SrNiSeO6 (space group P312, #149), at 2 GPa
functional: GGA-PBEsol
remark: doubtful
average high-frequency dielectric constant: 5.967
zero-frequency electronic refractive index (directional average): 2.443

HgZn2Se3 (space group C2)
functional: GGA-PBEsol
remark: doubtful
average high-frequency dielectric constant: 11.37
mean phonon thermal conductivity κph at a temperature of 300 K: 1.573 W/m·K
lattice thermal conductivity (κxx + κyy + κzz)/3 at 300 K with one isotope per element: 1.583 W/m·K
zero-frequency electronic refractive index (directional average): 3.372

Na2Li2Cl3Br (space group P4/mmm, #123)
functional: LDA
average high-frequency dielectric constant: 2.888
zero-frequency electronic refractive index (directional average): 1.700
birefringence n∥ − n⊥ relative to the optic axis: -0.001

MgCdPtO4 (space group Imma, #74)
functional: GGA-PBEsol
remark: doubtful
average high-frequency dielectric constant: 5.499
zero-frequency electronic refractive index (directional average): 2.345